Calculated properties

With PBEsol+SOC, we obtain for BaMnPtO6 in P312, no. 149 a largest spin moment on one atom of 2.032 μB and a largest orbital moment on one atom, in size of 0.079 μB.

With HISS, we obtain for Eu2O2S in P-3m1, no. 164 a largest spin moment on one atom of 5.946 μB.